First-principles data

formula	case	method	remark	result
Pd(111) (clean surface)	C atom (bonded to H, 2 C and Ru; C-C 1.43 to 1.44 Å, C-Ru 2.17 Å; one of 3 alike) of intact adsorbed Ru(EtCp)2, at a coverage of 0.95/nm²	RPBE ΔSCF on r2SCAN+rVV10 geometries	not checked against measurements; partly dissociated, with a bond stretched by over 18%	core-level C 1s binding-energy shift (relative to C bonded to H, 2 C and Ru in gaseous Ru(EtCp)2, a mean over 3 such atoms, after adding the adsorbate-free surface's work function) -0.17 eV
HCOOH* on Ir(111) bearing 2.5 pre-adsorbed N,N′-dimethylacetamidinate (Me-amd) ligands per nm²	1.61 nm² cell, Me-amd: N,N'-dimethylacetamidinate	optB88-vdW//rev-vdW-DF2	the same calculation in rev-vdW-DF2 missed its lab check on clean surfaces; the clean surface's cell may differ in width; it binds differently on the clean surface	change in adsorption energy from the clean surface (positive if weaker) -0.21 eV